r2SCAN run on Pd9ZnSb2 (P4/mmm, tetragonal) finished: 5p-projected electron count per Sb site in the occupied bands = 3.0, barycentre of the filled part of the Sb 5p band referenced to the Fermi energy = -4.89 eV
r2SCAN run on La3BC2F2 (Pnma, orthorhombic) finished: 5d-projected electron count per La site in the occupied bands = 1.6, barycentre of the filled part of the La 5d band referenced to the Fermi energy = -3.01 eV, 4f-projected electron count per La site in the occupied bands = 0.2, barycentre of the filled part of the La 4f band referenced to the Fermi energy = -2.82 eV, 2p-projected electron count per B site in the occupied bands = 2.2, barycentre of the filled part of the B 2p band referenced to the Fermi energy = -4.79 eV
r2SCAN run on SrMnPu2N4 (Cmcm) finished: 3d-projected electron count per Mn site in the occupied bands = 5.2, normalized first moment of the occupied Mn 3d projected density of states about the VBM = -2.87 eV, 6d-projected electron count per Pu site in the occupied bands = 1.7, normalized first moment of the occupied Pu 6d projected density of states about the VBM = -3.19 eV, 5f-projected electron count per Pu site in the occupied bands = 5.0, normalized first moment of the occupied Pu 5f projected density of states about the VBM = -1.31 eV
r2SCAN run on PdSbAs (P2_13, cubic) finished: 4d-projected electron count per Pd site in the occupied bands = 9.1, barycentre of the filled part of the Pd 4d band referenced to the Fermi energy = -3.90 eV, 5s-projected electron count per Sb site in the occupied bands = 1.7, barycentre of the filled part of the Sb 5s band referenced to the Fermi energy = -9.24 eV, 5p-projected electron count per Sb site in the occupied bands = 3.1, barycentre of the filled part of the Sb 5p band referenced to the Fermi energy = -3.26 eV
r2SCAN run on Sc4Ru3Ge (R-3m, rhombohedral) finished: 4p-projected electron count per Ge site in the occupied bands = 3.2, barycentre of the filled part of the Ge 4p band referenced to the Fermi energy = -2.98 eV
r2SCAN+rVV10 run on SrTeS3 (P2_12_12_1, orthorhombic) finished: 5s-projected electron count per Te site in the occupied bands = 1.8, normalized first moment of the occupied Te 5s projected density of states about the VBM = -11.74 eV, 5p-projected electron count per Te site in the occupied bands = 3.1, 3p-projected electron count per S site in the occupied bands = 4.8, normalized first moment of the occupied S 3p projected density of states about the VBM = -2.34 eV
r2SCAN run on Co5Ir (C2/m, monoclinic) finished: 3d-projected electron count per Co site in the occupied bands = 7.7, barycentre of the filled part of the Co 3d band referenced to the Fermi energy = -2.97 eV, 5d-projected electron count per Ir site in the occupied bands = 8.1, barycentre of the filled part of the Ir 5d band referenced to the Fermi energy = -3.63 eV
r2SCAN+U run on Sr2LaTi2O7 (Cm, monoclinic) finished: 5d-projected electron count per La site in the occupied bands = 1.2, barycentre of the filled part of the La 5d band referenced to the Fermi energy = -5.53 eV, 4f-projected electron count per La site in the occupied bands = 0.2, barycentre of the filled part of the La 4f band referenced to the Fermi energy = -4.68 eV, 3d-projected electron count per Ti site in the occupied bands = 2.1, barycentre of the filled part of the Ti 3d band referenced to the Fermi energy = -5.33 eV
r2SCAN+rVV10 run on C13H10CuN2O4 (P2_1, monoclinic) finished: 2p-projected electron count per N site in the occupied bands = 3.7, normalized first moment of the occupied N 2p projected density of states about the VBM = -4.57 eV, 1s-projected electron count per H site in the occupied bands = 0.7, normalized first moment of the occupied H 1s projected density of states about the VBM = -6.08 eV, 3d-projected electron count per Cu site in the occupied bands = 9.2, normalized first moment of the occupied Cu 3d projected density of states about the VBM = -1.98 eV
r2SCAN run on Y2ScRuGa3Ge2 (Amm2, orthorhombic) finished: 4s-projected electron count per Ga site in the occupied bands = 1.1, barycentre of the filled part of the Ga 4s band referenced to the Fermi energy = -6.78 eV, 4p-projected electron count per Ga site in the occupied bands = 2.2, barycentre of the filled part of the Ga 4p band referenced to the Fermi energy = -3.39 eV, 4s-projected electron count per Ge site in the occupied bands = 1.3, barycentre of the filled part of the Ge 4s band referenced to the Fermi energy = -8.90 eV
r2SCAN run on La5Sn3 (I4/mcm) finished: 5d-projected electron count per La site in the occupied bands = 2.1, barycentre of the filled part of the La 5d band referenced to the Fermi energy = -1.49 eV, 4f-projected electron count per La site in the occupied bands = 0.1, barycentre of the filled part of the La 4f band referenced to the Fermi energy = -1.15 eV, 5s-projected electron count per Sn site in the occupied bands = 1.4, barycentre of the filled part of the Sn 5s band referenced to the Fermi energy = -7.01 eV
r2SCAN run on ZrNiAs2 (P4/nmm, tetragonal) finished: 4p-projected electron count per As site in the occupied bands = 3.6, barycentre of the filled part of the As 4p band referenced to the Fermi energy = -4.38 eV
r2SCAN+rVV10 run on C16H15N3O2S (P-1) finished: 2p-projected electron count per C site in the occupied bands = 2.9, normalized first moment of the occupied C 2p projected density of states about the VBM = -4.13 eV, 1s-projected electron count per H site in the occupied bands = 0.7, normalized first moment of the occupied H 1s projected density of states about the VBM = -5.07 eV, 2p-projected electron count per O site in the occupied bands = 4.8, normalized first moment of the occupied O 2p projected density of states about the VBM = -3.05 eV
r2SCAN run on Ba2AgZn3Ge4 (P-4m2, tetragonal) finished: 4s-projected electron count per Ge site in the occupied bands = 1.7, barycentre of the filled part of the Ge 4s band referenced to the Fermi energy = -8.18 eV, 4p-projected electron count per Ge site in the occupied bands = 3.6, barycentre of the filled part of the Ge 4p band referenced to the Fermi energy = -2.39 eV
r2SCAN+rVV10 run on PtRh3Te8 (C2/m) finished: 5p-projected electron count per Te site in the occupied bands = 4.1, barycentre of the filled part of the Te 5p band referenced to the Fermi energy = -3.29 eV
r2SCAN run on CaNi2Si3 (Cmcm, orthorhombic) finished: 3d-projected electron count per Ni site in the occupied bands = 8.9, barycentre of the filled part of the Ni 3d band referenced to the Fermi energy = -3.17 eV, 3p-projected electron count per Si site in the occupied bands = 3.2, barycentre of the filled part of the Si 3p band referenced to the Fermi energy = -4.80 eV
r2SCAN run on RuPS (P21) finished: 4d-projected electron count per Ru site in the occupied bands = 7.2, normalized first moment of the occupied Ru 4d projected density of states about the VBM = -2.56 eV, 3p-projected electron count per P site in the occupied bands = 3.3, normalized first moment of the occupied P 3p projected density of states about the VBM = -3.71 eV, 3p-projected electron count per S site in the occupied bands = 4.3, normalized first moment of the occupied S 3p projected density of states about the VBM = -4.54 eV
r2SCAN run on Zr7Ir2Te2 (Imm2, orthorhombic) finished: 5p-projected electron count per Te site in the occupied bands = 4.4, barycentre of the filled part of the Te 5p band referenced to the Fermi energy = -4.70 eV
r2SCAN run on Er2Os3Ga10 (P4/mbm, tetragonal) finished: 4p-projected electron count per Ga site in the occupied bands = 2.1, barycentre of the filled part of the Ga 4p band referenced to the Fermi energy = -3.90 eV
r2SCAN run on CuCr4SnSe8 (F-43m, cubic) finished: 3d-projected electron count per Cu site in the occupied bands = 9.8, barycentre of the filled part of the Cu 3d band referenced to the Fermi energy = -2.20 eV, 3d-projected electron count per Cr site in the occupied bands = 4.7, barycentre of the filled part of the Cr 3d band referenced to the Fermi energy = -2.85 eV, 5s-projected electron count per Sn site in the occupied bands = 1.5, barycentre of the filled part of the Sn 5s band referenced to the Fermi energy = -7.71 eV
r2SCAN run on Sr2Pt3O8 (R-3m, rhombohedral) finished: 5d-projected electron count per Pt site in the occupied bands = 7.6, normalized first moment of the occupied Pt 5d projected density of states about the VBM = -4.23 eV, 2p-projected electron count per O site in the occupied bands = 5.0, normalized first moment of the occupied O 2p projected density of states about the VBM = -4.05 eV
r2SCAN run on Na3Tl3IrO8 (R-3m, rhombohedral) finished: 6s-projected electron count per Tl site in the occupied bands = 0.9, barycentre of the filled part of the Tl 6s band referenced to the Fermi energy = -5.83 eV, 6p-projected electron count per Tl site in the occupied bands = 0.7, barycentre of the filled part of the Tl 6p band referenced to the Fermi energy = -4.12 eV, 5d-projected electron count per Ir site in the occupied bands = 6.5, barycentre of the filled part of the Ir 5d band referenced to the Fermi energy = -3.68 eV
r2SCAN+rVV10 run on ZnMnTeSe (R3m, rhombohedral) finished: 5p-projected electron count per Te site in the occupied bands = 5.1, normalized first moment of the occupied Te 5p projected density of states about the VBM = -2.30 eV, 4p-projected electron count per Se site in the occupied bands = 5.1, normalized first moment of the occupied Se 4p projected density of states about the VBM = -2.95 eV
r2SCAN run on Ba3Ta5O15 (P4/mbm, tetragonal) finished: 5p-projected electron count per Ba site in the occupied bands = 5.9, barycentre of the filled part of the Ba 5p band referenced to the Fermi energy = -14.14 eV, 5d-projected electron count per Ta site in the occupied bands = 2.4, barycentre of the filled part of the Ta 5d band referenced to the Fermi energy = -6.97 eV, 2p-projected electron count per O site in the occupied bands = 5.0, barycentre of the filled part of the O 2p band referenced to the Fermi energy = -5.80 eV